Calculated properties

When an O atom (of a hydroxyl; neighbours Ga at 1.92 Å (which has 5 O), Zn at 1.94 Å (5 O); H at 0.988 Å; 0.99 Å from the defect) at an O vacancy holding two H (charge +2; as one H on metal and a hydroxyl; the missing O was bonded to 2 In and 1 Ga; nearest metals In at 2.1 Å, In at 2.4 Å, Ga at 2.4 Å, Ga at 3.2 Å and Zn at 3.5 Å) in amorphous InGaZnO_x (In/Ga/Zn molar ratio 3/1/2) is calculated with HSE06 on r2SCAN geometries (remark: such values missed their lab check; a learned potential made the glass), the ¹⁷O quadrupole coupling constant (C_Q) is -5.02 MHz and the electric field gradient asymmetry parameter is 0.40.
When the gas-phase reaction Co(EtCp)2 → Co + [CH3][CH2][C]1[CH][CH][CH]([CH]2[CH][CH][CH][C]2[CH2][CH3])[CH]1 is calculated with PBE0-D3(BJ) (remark: a ground state's spin is unsure; a bond opens before this saddle, over an unknown barrier), the TS imaginary mode frequency (absolute value) is 491 cm-1, the shortest Co-C distance in the transition state (breaking bond) is 2.265 Å, the longest Co-C distance in the transition state (breaking bond) is 2.576 Å and the C–C distance at the transition state (forming bond) is 1.953 Å.
When an O atom (bonded to 2 In, 1 Ga and 1 Zn; 2.42 Å from the defect) at an O vacancy holding two H (charge +2; as one H on metal and a hydroxyl; the missing O was bonded to 3 In and 1 Zn; nearest metals In at 2.0 Å, Zn at 2.1 Å, In at 2.3 Å, In at 2.7 Å and Ga at 3.1 Å) in amorphous In-Ga-Zn oxide (In:Ga:Zn = 4:2:3) is calculated with r²SCAN (remark: not checked against measurements; a learned potential made the glass; without the cell's charged background, about 0.2 eV higher per unit of positive charge; with the core hole its sign may differ), the O 1s binding energy shift without final-state effects, relative to the O average in the defect-free film is 0.03 eV and the defect-induced initial-state shift in the O 1s binding energy of the same atom is 0.45 eV.
When Re on Zn's site in ZnInGaO4 (R3m) is calculated with HSE06 (remark: this charge state isn't settled), the nearest-neighbour Re–O distance, charge state +5 is 1.73 Å, the displacement of Re from the lattice site in charge state +5 is 0.03 Å, the nearest-neighbour Re–O distance, charge state +4 is 1.75 Å, the displacement of Re from the lattice site in charge state +4 is 0.08 Å, the nearest-neighbour Re–O distance, charge state +3 is 1.84 Å and the displacement of Re from the lattice site in charge state +3 is 0.14 Å.
We ran r2SCAN+rVV10 on adsorbed SiCl₄ on clean IrO₂(110) (undissociated, 0.83 molecules/nm²) (remark: the thin slab distorts; at best metastable, as a reacted form is lower in r2SCAN+rVV10) and found that its surface preparation energy (distortion to the adsorption geometry) is 0.13 eV, its adsorbate contribution to the deformation energy is 0.11 eV, its interaction energy (E_int) of the distorted fragments, adsorbate and surface is -2.01 eV, its non-local dispersion part of the adsorption energy is -0.56 eV, its change in zero-point energy upon adsorption is 0.03 eV and its largest harmonic wavenumber of the adsorbed species is 658 cm-1.
We ran HSE06 on interstitial hydrogen near the interface between amorphous Al₂O₃ and the underlying amorphous SiO₂ (distance to interface 2 = 2.5 Å, in a-Al₂O₃, CN(O) = 1 at q = +1, CN(Al) = 2 at q = -1) (remark: one site in one model; its depth differs with its charge; this method missed its lab check) and found that its spacing of the (q/q−1) and (q+1/q) charge transition levels, U_eff = ε(q/q−1) − ε(q+1/q), at q = 0 is -3.10 eV.
When the Se–Ta pair (neutral atoms, isolated) (zero of energy at infinitely separated atoms, lowest electronic state obtained) is calculated with scalar-relativistic Hartree-Fock (remark: not checked against measurements; lacks spin-orbit coupling, which matters here), the V(r = 1 Å) is 198.0 eV, the V(r = 1.1 Å) is 128.2 eV, the V(r = 1.2 Å) is 83.73 eV, the V(r = 1.3 Å) is 54.81 eV, the V(r = 1.4 Å) is 35.69 eV and the V(r = 1.5 Å) is 22.46 eV.
When a B atom (bonded to 3 Br, and to 3 Cu of the surface) of intact adsorbed BBr3 on bare (111)-oriented copper surface (surface coverage 1.14 nm⁻²) is calculated with r2SCAN ΔSCF on r2SCAN+rVV10 geometries (remark: not checked against measurements; at best metastable, as a reacted form is lower), the shift in B 1s core ionisation energy (binding energy plus adsorbate-free surface work function) relative to boron attached to 3 Br in BBr₃ gas is -3.15 eV, the initial-state B 1s CLS vs B bonded to 3 Br in BBr₃(g), after adding Φ of the adsorbate-free surface is -0.24 eV and the final-state (FS) term of the B 1s CLS (ref. B bound to 3 Br in BBr₃ gas, adsorbate-free surface WF added) is -2.91 eV.
We ran r2SCAN+rVV10 on the reaction MoCl5 → MoCl4* + Cl* at a full inhibitor layer of (dimethylamino)trimethylsilane (bound by SiMe3(NMe2) → SiC3H9* + C2H6N*; 1.3 per nm²) on bare C54-TiSi2(001) (1.57 nm² cell) (remark: not checked against measurements; other bonds change too; the slab has a lower form) and found that its final-state energy with products adsorbed, relative to reactants at infinite separation is -6.24 eV.
When the elementary step CH₃CCHCCH₃* → CH₃CCHCCH₂* + H* at the Co/Si-terminated (100) surface of CoSi is calculated with optB88-vdW//rev-vdW-DF2 (remark: the same calculation in rev-vdW-DF2 missed its lab check), the activation energy (Ea) relative to the adsorbed reactant state is 0.38 eV.
We ran r2SCAN+rVV10 on the band of the N-H stretch of NH bonded to Hf and Si (one mode per cell) at the reacting site after the step N-H* + HfCl4 → N-HfCl3* + HCl on Si(100)-(2×1) surface made up of H–Si–Si–NH₂ dimers with all NH₂ groups on one side of the row (supercell cross-section 1.2 nm²) (remark: the product may have lower forms) and found that its avg. bond length (stretching bonds) is 1.021 Å and its Cartesian force constant of the bonded pair projected onto the bond axis is 39.5 eV/Å².
When the reaction O-H* + RuCp2 → O-Ru(C5H5)* + CpH (RuCp2 = bis(cyclopentadienyl)ruthenium) on β-Si3N4(0001) with 6.0 OH and 6.0 NH per nm² (1.50 nm² cell) is calculated with r2SCAN+rVV10 (remark: the slab has a lower form), the zero-point energy difference between the transition state and the separated reactants is -0.01 eV.
We ran HSE06 on Ag on Ta's site in B-Ta2O5 (C2/c) and found that its emission FWHM at room temperature for electron capture in charge state -2 is 0.68 eV.
When F in an interstitial position (Fᵢ) in platinum (Fm3̄m, #225) (HF and H₂ partial pressures of 1 bar each, compound formation neglected) is calculated with RPBE on rescaled r2SCAN geometries (remark: not checked against measurements; run without spin, though r2SCAN would give the crystal moments), the log₁₀ solubility of F (F/host atomic ratio) at 100 °C is -75.6, the log₁₀ solubility of F (F/host atomic ratio) at 400 °C is -43.8 and the log₁₀ solubility of F (F/host atomic ratio) at 800 °C is -29.0.
We ran PBEsol + Boltzmann transport on L12 Al3Zr(111) with a flat, clean surface (1×1 lateral periodicity) (remark: the same calculation in r2SCAN missed its lab check on pure metals) and found that its surface diffuseness 1 − p (0 = fully specular) is 0.495, its slope of film resistivity versus inverse thickness per surface, thick-film limit is 8.53 μΩ cm nm, its diffuse scattering fraction 1 - p before relaxation (0 for specular scattering) is 0.517 and its thickness-normalised excess resistivity Δρ·d for one surface of a thick film, 100% diffuse scattering is 17.23 μΩ cm nm.
When a Ru adatom on Rh(100) is calculated with r2SCAN+rVV10 (remark: this method missed its lab check on metal adatoms; the program warned about an electronic state; functionals disagree on its spin), the ΔE_ads from the free atom (negative = exothermic) is -5.469 eV.